Calculated properties

When the band of the antisymmetric C-H stretch of CH3 bonded to N (the lower in wavenumber of 2 such; 3 modes per cell) at the reacting site after the step O-SiMe3* + Sn(NMe2)4 → O-Sn(NMe2)3* + SiMe3(NMe2) (earlier: SiMe3(NMe2) binds at O-H and loses NMe2 as HNMe2) on hydroxylated α-cristobalite SiO<sub>2</sub>(101) (single silanols, 4.9 OH/nm²) (1.6 nm² cell) is calculated with GGA-PBEsol (remark: not checked against measurements; the product may have lower forms), the infrared band strength per cell for out-of-plane polarisation is 8.0 km/mol. When the complex formed by C incorporated on the O sublattice and Y incorporated on the Hf sublattice (CO–YHf) in polar orthorhombic HfO<sub>2</sub> in Pca2<sub>1</sub>, no. 29 (charge +1, at a 3-fold site of O, C1 symmetry, local vibrational mode: the only one) is calculated with PBEsol at r²SCAN's lattice (remark: its lab check passed, but had no case like this), the harmonic frequency is 940 cm-1. We ran r²SCAN on sigma-5 (210)[001] symmetric tilt grain boundary in fcc Ir with Th impurity (substituting for Ir 1.2 Å from the boundary plane, one solute atom per 0.83 nm²) (remark: this method missed its lab check) and found that its solute binding energy relative to a substitutional site in bulk Ir, negative if bound is -1.41 eV.